Simulation summary

* AuZnGa2 [P21/m]: DFT (r2SCAN) imaginary part of the dielectric constant due to interband transitions at 3 eV 14, imaginary part of the dielectric constant due to interband transitions at 5 eV 3.6
* MgAuBi [F-43m]: r2SCAN+rVV10 unscreened Drude plasma frequency ħω_p 4.18 eV, first (lowest) plasmon energy 12.07 eV, fraction of incident sunlight absorbed by an opaque specimen 50 %, visible light transmittance of a 10 nm film 25 %, average interband contribution to Im(ε) in the 800–2500 nm range 15
* monoclinic MgMn₂Fe₂(PO₄)₄ [No. 6]: r2SCAN+U Mn 3d partial density of states at the Fermi level per eV per Mn atom 0.30, Fe 3d partial density of states at the Fermi level per eV per Fe atom 1.91, P 3p partial density of states at the Fermi level per eV per P atom 0.006, O 2p partial density of states at the Fermi level per eV per O atom 0.050
* LaYAg2Sb4 [P4mm]: r2SCAN+rVV10 plasma frequency 4.37 eV, rms electron group velocity at EF 8.31 ×10⁵ m/s, ρ0λ product 25.2 ×10⁻¹⁶ Ω m², smallest principal plasma frequency 1.46 eV, max. plasma freq. 5.25 eV, best-axis ρλ 18.0 ×10⁻¹⁶ Ω m²
* trigonal KBiMnCl₆ [No. 163]: r2SCAN+U+rVV10 shortest Mn–Cl bond length 2.55 angstrom, shortest Bi–Cl bond length 2.72 angstrom, shortest K–Cl bond length 3.09 angstrom
* ZrIrGe [P-62m]: DFT (r2SCAN) G 103 GPa, modulus of elasticity in tension 264 GPa, Poisson's ratio ν 0.29, crystallographic density Dx 11.8 g cm⁻³, bulk modulus of elasticity 207 GPa, A^U 0.01
* tetragonal BaLa₂Fe₂O₇ [No. 139]: r2SCAN+U magnetic moment per atom 0.00 μB per atom
* tetragonal Nb₂MoRu [No. 123]: DFT (r2SCAN) imaginary part of the dielectric constant due to interband transitions at 3 eV 23, imaginary part of the dielectric constant due to interband transitions at 5 eV 19
* YTiRuSi2 [I-4m2]: DFT (r2SCAN) reflectivity at 450 nm 48 %, reflectivity at 550 nm 52 %, reflectivity at 633 nm 53 %, reflectivity at 650 nm 53 %
* cubic CoPd₆Cu [No. 225]: DFT (r2SCAN) imaginary part of the dielectric constant due to interband transitions at 3 eV 10, imaginary part of the dielectric constant due to interband transitions at 5 eV 5.4
* monoclinic Ca₂Fe₂Si₂C [No. 12]: DFT (r2SCAN) EFG Vzz (Ca) 0.23 ×10²¹ V/m², Ca quadrupolar asymmetry parameter ηQ 0.80, magnitude of the Ca quadrupole coupling constant 0.228 MHz, highest zero-field quadrupole resonance frequency of the Ca nuclei 0.045 MHz, EFG Vzz (Fe) -1.17 ×10²¹ V/m², Fe quadrupolar asymmetry parameter ηQ 0.88
* monoclinic BiP₂O₇ [No. 14]: DFT (r2SCAN) mean atomic volume 14.8 Å³ per atom